DFT-HSE06 gives CuAgGaAlTe4 in #5 a calculated band gap of 0.97 eV.

rMS-RPBEl predicts that a film with its surfaces parallel to the (10-10) planes of La3CoAl3Si2 (film thickness ~12 Å, plane indexed on the ordered lattice, Sc replacing the outermost La atoms) has a calculated band gap of 0.00 eV.